Simulation summary

Task: estimate the r2SCAN meta-GGA result for lanthanum formate (La(HCO2)3) (R3m).
Answer: V/N 10.7 Å^3/atom

Q: What does r2SCAN+rVV10 give for K2SrSnTe4 (P21212)?
A: The V/N is 36.7 Å^3/atom.